First-principles data

At the r2SCAN+rVV10 level, RaZn2As2 (I4/mmm) shows a mean atomic volume of 23.5 Å³/atom.
According to r2SCANh, Tl$_{4}$Sr$_{8}$AlNb$_{10}$ReO$_{40}$ (P4/m) has a magnetic moment of 0.00 μB/atom.
At the PBEsol level, Zr9Be8PbSi8Bi (P3m1) shows a ρ of 6.01 g/cc, a ΔE vs. competing phases of 28 meV atom⁻¹ and a DOS(E$_{F}$) of 0.22 per eV per atom.
According to r2SCAN, the neutral point defect V$_\text{N}$ in c-Zr$_{3}$N$_{4}$ (I$\bar{4}$3d) (at the N-rich extreme) has a ΔE$_{f}$ of 2.65 eV.
According to r2SCAN, Pd7RhS8 (P-4) has a ρ of 6.61 g/cc and a cohesive energy of 4.05 eV atom⁻¹.
At the r2SCAN+rVV10 level, MgBeC (P4/nmm) shows a ΔH$_{f}$ of 0.03 eV atom⁻¹.
According to r2SCAN, PrEr$_{3}$S$_{6}$ (P2$_{1}$/m) (remark: 4f levels left out) has a computed smallest valence-to-conduction band separation at the same k-point of 1.31 eV.
At the vdW-DF3-opt2 level, In3W4Se11 (P-3) shows a ΔH$_{f}$ of -0.51 eV atom⁻¹.